formula, space group, system, theory, remark, result
ZrS (zirconium sulfide), P63/mmc, "(10-10) facet, film thickness 5.8 Å", r2SCAN+SOC, doubtful: it includes the strain energy of another functional's geometry, surface energy 1.05 J/m²
BiVN2F2, Cmmm, "(010) surface, 7.5 Å film", DFT (PBE), -, surface energy 0.10 J/m²
ordered Hf0.5Ti0.5GeSi(100) surface, C2, film thickness 6.6 Å, MACE-MPA-0 (machine-learned potential), -, surface energy 1.45 J/m²
BiSbSe3, -, "neutral Sb-on-Se antisite defect (Sb_Se) (next to 3 Sb) in a sheet, supercell of 35 atoms at an in-plane biaxial strain of +1.5%, chemical potentials of the pure elements", DFT (PBEsol), -, formation energy 1.25 eV
Ta2Si (tantalum silicide), I4/mcm, "Ta-site Nb (Nb_Ta), 1/16 substitution", r2SCAN meta-GGA, -, substitution energy -0.06 eV
InAlSb2, P3m1, -, DFT (PBEsol), -, volume 31.9 Å³ per atom
K2TiF6 (potassium titanium fluoride), P-3m1, -, r2SCAN meta-GGA, -, formation energy -3.53 eV per atom
GaAl2Sb2As(100) surface, Imm2, film thickness 4.3 Å, r2SCAN meta-GGA, -, ionization energy 5.45 eV
AuCuSb2 (gold copper antimonide), -, "film, in (10-10) orientation,, about 11 Å thick, with indium in place of the outermost antimony", PBE+D3, -, work function 4.01 eV
SnPb2CGe2, I-4m2, -, DFT (PBEsol), -, formation energy 0.71 eV per atom
KNbO3, Amm2, "W substituting for Nb, under -1% of biaxial strain in the (100) plane, 16.7% W", DFT (PBEsol), -, calculated widest gap near the Fermi level 1.511 eV; calculated gap between filled and empty levels 0.000 eV
NaYS2 (sodium yttrium sulfide), R-3m, -, BLYP, doubtful: it includes the strain energy of another functional's geometry, formation energy -2.03 eV per atom